Cu16BiB15Se32 [I-4] by r2SCANh → net magnetic moment μ 0.00 μB/atom
B2 strontium monotelluride(321) surface by r2SCAN+rVV10 → specific surface energy 0.48 J/m2
Zn16Ag8B8O31Te [Cm] by r2SCANh → net magnetic moment μ 0.00 μB/atom
AgMgGaSe3 [C2221] by HSE06 → average volume per atom 25.5 Å³/atom
Zr5C3N2(10-110) surface [R-3m] by RPBE → ΔE_O (RPBE) -0.094 eV
Ag2BaO2 [I4_1/amd] by r2SCAN → A({001})/A_total from the Wulff construction 0.0 %
CrNaTe2 [P-3m1] by r2SCAN → shear modulus G 25 GPa, elastic modulus (E) 61 GPa
Sc4BSe3 [Cmmm] by r2SCAN+rVV10 → average volume per atom 19.0 Å³/atom